Simulation summary

With PBE, we obtain for BiSi2NbO8(100) surface (I-4m2) (6.9 Å thick film) a surface energy of 0.4 J/m2.
With LAK, we obtain for InGa2PSb2(100) surface (I-4m2) (8.5 Å thick film) (remark: doubtful: it includes the strain energy of another functional's geometry) a surface energy of 0.5 J/m2.
Calculations on tetragonal germanium(IV) oxide(100) surface (13.3 Å thick film) with SevenNet-l3i5 (machine-learned potential) yield a surface energy of 0.8 J/m2.
Calculations on Cu3Sn(100) surface (Pmmn) (4.3 Å thick film) with MACE-MPA-0 (machine-learned potential) yield a surface energy of 0.7 J/m2.